DFT results

Crystal	Space group	Case	Functional	Result
CaP3 (110)	C2/m	10.6 Å thin film	PET-OMat-S (machine-learned potential)	surface energy 0.7 J/m²
Ba5ZnIn2 (010)	Pbam	7.1 Å thin film	DFT (PBEsol)	density of states within about 0.2 eV of the Fermi level 0.870 states/eV per atom